Q: What does DFT-r2SCAN give for Ir4Ru2Ni3 (C2/m, No. 12)?
A: The Fermi-level DOS including spin-orbit effects is 1.08 per eV per atom and the cohesive energy including spin-orbit coupling is 5.70 eV atom⁻¹.

Q: What does DFT-HSE06 give for GaGeTe3 (Cmc2_1, No. 36)?
A: The calculated band gap including spin-orbit coupling is 0.00 eV.

Q: What does DFT-r2SCAN give for LuEuGe4N7 (P6_3mc, No. 186)?
A: The shortest Ge–N bond length is 1.81 Å, the shortest Lu–N bond length is 2.28 Å and the shortest Eu–N bond length is 2.92 Å.

Q: What does DFT-r2SCAN give for Sc3Au4Ge2Si2 (Immm)?
A: The shortest Au–Ge bond length is 2.51 Å, the shortest Au–Si bond length is 2.56 Å and the shortest Sc–Ge bond length is 2.97 Å.